DFT results

TaVS5 (#107) by PBEsol => volume 31.1 Å³/atom